compound	case	theory	remark	result
hydrogen interstitial (H_i) in amorphous In-Ti oxide with In:Ti = 5:1	realization no. 1 of the 155-atom cell, electron chemical potential at the CBM, atomic reference ½H₂	HSE06 (relaxed in HSE06)	a learned potential made the glass; not checked against measurements	formation energy E^f[X^q] of the lowest-energy site, q = +1 -1.30 eV; lowest formation energy over sites at charge -1, considering only hydride configurations at -1 0.37 eV
interstitial hydrogen in low-density amorphous InGaZnO₄ (5.24 g/cm³)	realization no. 6 of the 168-atom cell, electron chemical potential at the CBM, atomic reference ½H₂	HSE06 (relaxed in HSE06)	a learned potential made the glass; not checked against measurements; includes a lasting rearrangement of the glass	most-stable-site formation energy (charge -1, OH plus two adjacent trapped electrons) -0.31 eV
H interstitial in amorphous In-Hf-Zn-O (In:Hf:Zn = 3:1:2)	realization no. 6 of the 145-atom cell, electron chemical potential at the CBM, atomic reference ½H₂	HSE06 (relaxed in HSE06)	a learned potential made the glass; not checked against measurements	formation energy E^f[X^q] of the lowest-energy site, q = +1 -1.21 eV; lowest formation energy over sites at charge -1, considering only hydride configurations at -1 0.33 eV
hydrogen interstitial (H_i) in amorphous In-W oxide with In:W = 14:1	realization no. 5 of the 156-atom cell, electron chemical potential at the CBM, atomic reference ½H₂	HSE06 (relaxed in HSE06)	a learned potential made the glass; not checked against measurements	formation energy E^f[X^q] of the lowest-energy site, q = +1 -1.49 eV; lowest formation energy over sites at charge -1, considering only hydride configurations at -1 0.93 eV; most-stable-site formation energy (charge -1, OH plus two adjacent trapped electrons) 0.11 eV